γ-TiAl (P4/mmm), at 3 GPa | PET-OMAD-S (machine-learned potential) | softest optical mode frequency at q = 0 (negative if unstable): 278.6 1/cm
silicon carbide (Pmm2, orthorhombic) | DFT (PBE) | softest optical mode frequency at q = 0 (negative if unstable): 182.3 1/cm
SnHfS₂Se₂ (C2, monoclinic) | DFT (PBEsol) | softest optical mode frequency at q = 0 (negative if unstable): 35.74 1/cm
ScSbSe2Te, sheet, +1% biaxial strain in its plane | DFT (PBE) | softest optical mode frequency at q = 0 (negative if unstable): 49.22 1/cm